## orthorhombic KCl (No. 71), Se_Cl, under -1% of biaxial strain in the (110) plane, 1 in 16
DFT (LDA) results
net spin moment of the cell: 1 μB
largest spin moment on one atom: 0.482 μB